First-principles data

amorphous SiO2 surface with OH at an areal density of 4.1 nm⁻², C atom (in C4H11OSi; bonded to 3 H and Si; one of 2 alike) of the adsorbed product of the step O-H* + SiMe3(OEt) → O-SiMe2(OEt)* + CH4, adsorption density 0.69 nm⁻² | r2SCAN ΔSCF on r2SCAN+rVV10 geometries (remark: not checked against measurements; one small patch, and a learned potential made the glass; the surface is metastable, as it has a lower form; the product may have lower forms) | core-level C 1s binding-energy shift (relative to C bonded to 3 H and Si in gaseous SiMe3(OEt)): 0.06 eV | initial-state part of the C 1s shift (relative to C bonded to 3 H and Si in gaseous SiMe3(OEt)): 0.62 eV | final-state (screening) part of the C 1s shift (relative to C bonded to 3 H and Si in gaseous SiMe3(OEt)): -0.56 eV
HfO2:Sb (18.8 cat%) in the monoclinic P21/c phase with compensating V_O on 4.69% of sites, relaxed lattice parameters and positions (zero stress), one Hf26Sb6O61 SQS, no configurational averaging | LDA (remark: not checked against measurements) | orientationally averaged ε∞: 5.36
Al (aluminum) (#225), (553) facet, stepped surface with (111) terraces, unreconstructed | r2SCAN+rVV10 on rescaled PBEsol geometries (remark: not checked against measurements) | surface energy: 1.21 J m⁻² [experiment: Al (Fm-3m): mean surface energy = 0.98 J/m² (solid-vapor surface)]
Ru(0001) (clean surface), reaction [C4H7O]* + HfI4 → I* + [C4H7O]HfI3* at a full inhibitor layer of butanal (bound by butanal → C4H7O* + ½ H2; 3.8 per nm²), 1.57 nm² supercell, gas pressure 10 Pa | transition-state theory on rev-vdW-DF2//r2SCAN+rVV10 (remark: not checked against measurements; from a constrained structure, not a true saddle; the top may be a constrained point on the way into the layer; with estimated vibrations) | Arrhenius Ea of the reaction from the adsorbed state at 250 °C: 0.44 eV | log10 of the rate constant from the adsorbed state in s⁻¹ at 250 °C: 8.8 | log10 of the reverse rate constant in s⁻¹ at 250 °C: 0.2 | base-10 logarithm of the per-site forward rate in s⁻¹ at 250 °C, assuming no reverse reaction: -0.9